| crystal | symmetry | case | functional | result |
|---|---|---|---|---|
| Sr2Zr3O8 | C2/m | at 12 GPa | DFT-HSE06 | calculated direct band gap 5.809 eV; hole effective mass mh* harmonically averaged over directions 1.845 m₀ |
| InAl3Te4 | P63mc | - | B1WC | calculated direct band gap 2.007 eV; median optical transition energy 4.787 eV |